DFT results

DFT (PBEsol) predicts that the O adatom on the (100) surface of Cu (copper) (#225) (unreconstructed, with the step along [011], on the vicinal (9 -1 1) surface with terraces 11.4 Å wide, one O per 7.6 Å of step, with O at the step, bonded to 2 Cu of the step's edge and 2 Cu of the terrace) has a Δz above the unrelaxed step-edge atoms of 0.80 angstrom, a lateral distance from the unrelaxed step edge (positive towards the lower terrace) of -1.25 angstrom and a d$_{min}$(O-Cu) of 1.95 angstrom.

DFT (PBEsol) gives the Mn impurity on the (110) surface of Mo (molybdenum) (#229) (unreconstructed, with the step along [1-11], on the vicinal (5 4 -1) surface with terraces 11.5 Å wide, one Mn per 8.1 Å of step, with Mn attached to the step as an adatom) a Δz above the unrelaxed step-edge atoms of -0.23 angstrom, a lateral distance from the unrelaxed step edge (positive towards the lower terrace) of 2.43 angstrom and a d$_{min}$(Mn-Mo) of 2.49 angstrom.